{"formula": "B4 Nb2 Zr1", "sg": "Immm", "xc": "r2SCAN", "ΔH_f [eV/atom]": -0.92}
{"formula": "Al2SiTe", "sg": "C2/m", "xc": "HSE06", "calculated band-gap energy [eV]": 0.47}
{"formula": "La3 Pd4", "sg": "R-3", "case": "(11-20) surface plane", "xc": "PBEsol", "work function Φ [eV]": 3.35}
{"formula": "Au1 N4 Ti5", "sg": "R-3m", "xc": "r2SCAN", "elongation ratio of the Wulff shape": 1.02, "flatness of the equilibrium crystal shape": 1, "Wulff area fraction of the main facet family [%]": 86.3, "weighted surface energy γ̄ (Wulff shape) [J/m^2]": 1.50, "ΔE_f (5 nm particle) [eV/atom]": -1.497, "sphericity of the equilibrium crystal shape": 0.84}
{"formula": "olivine-type BeAl2O4", "experiment": "density = 3.69 g/cm³ (olivine, single crystal)", "xc": "r²SCAN+rVV10", "theoretical density [g/cm3]": 3.72, "decomposition energy (negative if stable) [meV/atom]": -16, "energy of cohesion [eV/atom]": 6.54}
{"formula": "C2 N2", "sg": "Pbca", "case": "start: r²SCAN", "xc": "G0W0 from r²SCAN", "minimum direct G0W0 band gap (r2SCAN starting point) [eV]": 8.70, "r2SCAN-based G0W0 direct–fundamental gap difference [eV]": 0.00}
{"formula": "Pd5 Pt5 Ti2", "sg": "C2/m", "xc": "r2SCAN", "mean atomic volume [Å^3/atom]": 15.0}
{"formula": "Fe1 Si1 Tc2", "sg": "Pmn21", "xc": "r2SCAN", "bulk elastic modulus [GPa]": 230}
{"formula": "BaSi4O9", "sg": "P321", "case": "interstitial Ni", "xc": "r²SCAN, against HSE06's band edges", "donor depth below E_c [eV]": 1.84, "deepest defect level measured from the nearest band edge [eV]": 2.27}
{"formula": "O13 Sc2 Se5", "sg": "P-1", "xc": "r²SCAN+rVV10", "theoretical density [g/cm3]": 4.36, "decomposition energy (negative if stable) [meV/atom]": -15, "energy of cohesion [eV/atom]": 4.57}
{"formula": "Ag1 Cl18 K1 Nb6 Sr1", "sg": "R3", "case": "start: r²SCAN", "xc": "GW (G0W0 from r²SCAN)", "calculated band-gap energy [eV]": 1.99}
{"formula": "Y2Te5O13", "sg": "P-1", "xc": "HSE06 with spin-orbit coupling where it matters, at 300 K", "HSE06 hole DOS mass [mₑ]": 4.56}